Calculated properties

With PBE0-D3(BJ)//ωB97X-D3(BJ), we obtain for electron-impact ion-pair formation from gas-phase CrI3 giving rearranged CrI2⁺ and I⁻ (remark: not checked against measurements) a thermochemical threshold energy at 0 K of 7.48 eV. With B2GP-PLYP-D3(BJ)//ωB97X-D3(BJ), we obtain for the gas-phase dissociative electron attachment e⁻ + GeH(SiH3) → GeH⁻ + SiH3 (remark: not checked against measurements) a thermochemical threshold energy at 0 K of 1.34 eV.